orthorhombic CdPt2Sr2 (space group Immm, orthorhombic) by DFT (r2SCAN) -> ρph(300 K) along the best-conducting direction (r2SCAN) 12.50 uOhm cm, ratio of the largest to the smallest principal resistivity calculated with r2SCAN 1.72, ρph(77 K) from Ziman's resistivity formula 3.12 uOhm cm, phonon-limited (1/ρ)(dρ/dT) at T = 300 K from r2SCAN 0.343 % per K, electron transport lifetime τtr at 300 K (Drude model, r2SCAN) 15.3 fs, ħω_p (r²SCAN) 4.68 eV
orthorhombic Cs3PO4 (caesium phosphate) (space group Pmmn, orthorhombic) by DFT (r2SCAN) -> magnetic moment per atom 0.00 μB/atom
cubic BaSn (space group Pm-3m, cubic) by r2SCAN+rVV10 -> magnetic moment per atom 0.00 μB/atom
tetragonal Li3NbS4 (space group I-42m, tetragonal) by DD-r2SCANH with spin-orbit coupling -> smallest vertical gap relative to the band gap Eg, both from DD-r2SCANH 0.18 eV
AgRhS2 (space group P-31m) by DFT (r2SCAN) -> enthalpy of formation -0.43 eV atom⁻¹
rhombohedral Ga3Li2Zn (space group R-3m, rhombohedral) by DFT (r2SCAN) -> energy width of the hyperbolic regime 0.00 eV, C* 1, CIELAB L* 90, red–green coordinate a* 0.00, CIELAB yellow-blue coordinate b* -1, minimum plasma energy over polarizations 5.01 eV
monoclinic Ga4In2O9 (space group C2/m, monoclinic) by DFT (r2SCAN) -> hole effective mass in the heaviest direction 49.21 m0, energy separation between the highest and second-highest valence bands at the VBM k-point 0.12 eV, smallest splitting between the lowest and next conduction bands near the conduction band minimum 3.29 eV, minimum splitting between the top two valence bands near the VBM 0.05 eV, absolute CBM offset between spin channels 0.00 eV, abs(Ev↑ − Ev↓) 0.00 eV
tetragonal BaBr4K2 (space group I-42d, tetragonal) by r2SCAN+rVV10 -> crystallographic density Dx 3.85 g cm⁻³, E_compound − E_competing phases 2 meV per atom, cohesive energy 3.65 eV atom⁻¹
hexagonal MoN2Sc (space group P63/mmc, hexagonal) by DFT (r2SCAN) -> magnetic moment per atom 0.00 μB/atom
cubic F6InRbSn2 (space group Fm-3m, cubic) by hybrid DFT (HSE06) -> computed minimum direct band gap 2.35 eV
Lu5Zn2N5 (space group I4/mmm) by r2SCAN+rVV10 -> volume 13.4 A^3/atom
tetragonal MgPd2Y2 (space group P4/mbm, tetragonal) by DFT (PBEsol) -> volume 21.6 A^3/atom
hexagonal CaN2Ta (space group P63/mmc, hexagonal) by r2SCAN+rVV10 -> volume 11.9 A^3/atom
tetragonal Be12Mo (space group I4/mmm, tetragonal) by DFT (r2SCAN) -> r.m.s. velocity on the Fermi surface 6.63 10⁵ m/s, anisotropy ratio of the plasma frequency (max/min) 1.41
NaLiAu (space group Imma) by DFT (r2SCAN) -> magnetic moment per atom 0.00 μB/atom
cubic N3Nd4S (space group Pm-3m, cubic) by DFT (PBEsol) -> full-QHA αV/3 at 300 K (PBEsol) 18.2 10⁻⁶/K, PBEsol thermal expansion mode cancellation ratio −α_neg/α_pos at 300 K 0.0 %